Computed values

formula, symmetry, system, theory, result
Nb2Co2SiGe, Pmc21, 4/4 SL, DFT (r2SCAN), N(E) within ~0.4 eV of EF 0.503 states/eV per atom
YSe2, Immm, -, revTPSS, enthalpy of formation -1.69 eV per atom